First-principles data

An O atom (bonded to 1 In and 2 Ga at 1.83 to 2.25 Å) in non-crystalline InGaZnO<sub>4</sub> formed by cooling at 270 kelvin per picosecond (quenched structure 8, no defects) was studied in DFT (r2SCAN) (remark: such values missed their lab check; a learned potential made the glass; the sign means little, as η is near 1), where its ¹⁷O quadrupolar coupling constant C_Q equals -3.80 MHz and its EFG asymmetry parameter η equals 0.94.